DFT-r2SCAN gives InW5B18 (space group P3m1) an atomic volume of 10 A^3/atom.
DFT-r2SCAN gives Ti8GaN4 (space group I4/m) a bulk elastic modulus of 181 GPa.
DFT-r2SCAN predicts that CuCa2Si3 (space group Fmmm) has a theoretical density of 3.12 g/cm3, a formation energy with respect to competing phases of -77 meV per atom, an energy of cohesion of 4.25 eV atom⁻¹ and a total DOS at the Fermi energy of 0.13 per eV per atom.
DFT-r2SCAN gives the (10-12) surface plane of Ni3Nb2Si Laves phase a surface energy per unit area of 2.6 J/m^2.
DFT-r2SCAN predicts that the (110) surface plane of IrTi (space group Cmmm) (remark: on (110), O next to Ti, H to Ir and Ti) has an Ea(H2O* dissociation, r2SCAN) of 0.22 eV, an E_ads(dissociated H2O, adjacent fragments, r2SCAN) of -1.93 eV and a DFT-r2SCAN transition-state energy for bond cleavage in H2O of -0.726 eV.
DFT-r2SCAN gives SnCdAg2SeS3 (space group Cm) a bulk elastic modulus of 55 GPa.
DFT-r2SCAN predicts that Cu63Cr (space group Fm-3m) has a highest magnetic moment on any atom of 3.33 μ_B, a magnetisation μ0M of 0.07 T, an abs((N_↑ − N_↓)/(N_↑ + N_↓)) at EF of 7 % and a FM stabilisation energy against the most favourable competing order of 111 meV per magnetic atom.
DFT-r2SCAN predicts that the (0001) surface plane of Bi2SeS2 (space group R-3m) (remark: on (0001), next to Bi and S) has a dissociative adsorption barrier of gas-phase H2 (r2SCAN) of 1.584 eV and an E_ads(dissociated H2, adjacent fragments, r2SCAN) of 1.13 eV.
r2SCAN+rVV10 predicts that the (11-21) surface of Hg5SeS4 (space group P3m1) has a surface energy per unit area of 0.3 J/m^2.
DFT-r2SCAN gives Ti4ZnAl11 (space group P4/mmm) an atomic volume of 15 A^3/atom.
r2SCAN+rVV10 predicts that Ti3Se4 (space group P6_3/m) has a ΔEf of -1.4 eV atom⁻¹.
a search for hops corrected in HSE06 (with a learned potential, which alone relaxed some or all structures) gives CrRbF4 (space group P4/mbm) (remark: here with no correction for the supercell's size) a F vacancy migration barrier along the lowest-energy path (HSE06) of 0.471 eV.
DFT-r2SCAN predicts that the (031) surface of CaTi2SnO6 (space group Amm2) has a surface energy per unit area of 1.0 J/m^2.
r2SCAN+rVV10 predicts that BiHf (space group P4/nmm) has a net magnetic moment μ of 0.0 μB/atom.
DFT-r2SCAN predicts that Fe6HoGe6 (space group Cmcm) (remark: 4f moments left out) has a highest magnetic moment on any atom of 2.54 μ_B, a magnetisation μ0M of 0.00 T, an abs((N_↑ − N_↓)/(N_↑ + N_↓)) at EF of 0.00 % and a FM stabilisation energy against the most favourable competing order of -14 meV per magnetic atom.
Measurements on Sr5V3O12F (P63/m) find a Young's modulus of 120 GPa (single crystal). r2SCAN+rVV10 predicts that strontium fluorovanadate (Sr5V3O12F) (space group P6_3/m) has a modulus of rigidity of 36 GPa and an elastic modulus (E) of 93 GPa.
r2SCAN+rVV10 gives OsLi2O4 (space group P-1) an atomic volume of 10 A^3/atom.
vdW-DF3-opt2 predicts that Bi2TeS2 (space group R3m) has an atomic volume of 29 A^3/atom.
DFT-r2SCAN predicts that TiMoC2 (space group R-3m) has an atomic volume of 10 A^3/atom.
r2SCAN, without spin-orbit coupling, over all directions gives NbGe38Sb7I8 (space group R3) a CBM effective mass of 1.86 mₑ.
DFT-r2SCAN gives Fe9ZrHf2 (space group R-3m) a highest magnetic moment on any atom of 2.62 μ_B, a magnetisation μ0M of 1.25 T, an abs((N_↑ − N_↓)/(N_↑ + N_↓)) at EF of 13 % and a FM stabilisation energy against the most favourable competing order of 83 meV per magnetic atom.
r2SCAN+U predicts that VCaO2 (space group R-3m) has a highest magnetic moment on any atom of 2.20 μ_B, a magnetisation μ0M of 0.00 T and a FM stabilisation energy against the most favourable competing order of -129 meV per magnetic atom.
RPBE predicts that the (110) surface plane of Ag3AsSe4 (space group P-43m) (slab: large) (remark: relaxed again to a volume 8% larger than its try's) has a RPBE adsorption energy of Cl of 0.47 eV.
DFT-r2SCAN gives the (0001) surface plane of Ti3HgN2 (space group P6_3/mmc) a H2O adsorption energy ΔE_ads in the molecular state from r2SCAN of -0.72 eV.
DFT-r2SCAN predicts that Cd31RuO16Te16 (space group C2) has a modulus of rigidity of 15 GPa and an elastic modulus (E) of 41 GPa.
DFT-r2SCAN gives AlGa2Co (space group Cmcm) a ΔEf of -0.2 eV atom⁻¹.
r2SCAN+U gives Ba3YCr4P8O32 (space group C2) a theoretical density of 3.92 g/cm3 and a formation energy with respect to competing phases of 38 meV per atom.
DFT-r2SCAN gives Ir17RuLa27 (space group P1) an atomic volume of 27 A^3/atom.
DFT-HSE06 gives CaSnSe2 (space group R-3m) a computed minimum direct band gap of 1.44 eV and a computed band gap with SOC of 1.38 eV.
r2SCAN+rVV10 predicts that Hf3ZrO8 (space group P1) has a ΔEf of -3.8 eV atom⁻¹.
DFT-r2SCAN gives Ta5NbC6 (space group C2/m) a ΔEf of -0.7 eV atom⁻¹.
DFT-HSE06 predicts that SnZr3O8 (space group P1) has a computed minimum direct band gap of 5.14 eV.